Simulation summary

We ran BLYP on HfTaWSn (Pm) (remark: doubtful: it includes the strain energy of another functional's geometry) and found that its ΔH_mix relative to HfW2Sn (P21/m) and HfTa2Sn (P21/m) is -32.97 meV atom⁻¹.